DFT results

r²SCAN predicts that La2ScRhPd2Sn3 in Amm2 has a La 5d orbital occupancy per atom of 2.2, a centroid of the occupied La 5d PDOS (E_F = 0) of -2.34 eV, a La 4f orbital occupancy per atom of 0.2, a centroid of the occupied La 4f PDOS (E_F = 0) of -1.77 eV, a Sc 3d orbital occupancy per atom of 1.6 and a centroid of the occupied Sc 3d PDOS (E_F = 0) of -1.91 eV. r²SCAN predicts that GaMnFe2 in Immm has a Fe 3d orbital occupancy per atom of 6.7, a centroid of the occupied Fe 3d PDOS (E_F = 0) of -2.46 eV, a Mn 3d orbital occupancy per atom of 5.8, a centroid of the occupied Mn 3d PDOS (E_F = 0) of -2.26 eV, a Ga 4s orbital occupancy per atom of 1.3 and a centroid of the occupied Ga 4s PDOS (E_F = 0) of -7.43 eV.